{"compound": "wurtzite AlN", "space_group": "P6₃mc", "system": "Ge-Zn pair (Ge_Al–Zn_Al), charge state 0", "method": "r²SCAN", "remark": "such values missed their lab check, which had only other elements", "initial-state Al 2p core-level shift ΔEB with respect to the perfect crystal for the atom at 2.7 Å from the defect centre [eV]": -0.04, "initial-state Al 2p core-level binding-energy shift relative to the perfect crystal, averaged over 2 atoms 3.4 Å from the defect center [eV]": -0.21, "initial-state Al 2p core-level binding-energy shift relative to the perfect crystal, averaged over 4 atoms 4.1 Å from the defect center [eV]": -0.25, "initial-state Al 2p core-level shift ΔEB with respect to the perfect crystal for the atom at 4.6 Å from the defect centre [eV]": -0.24}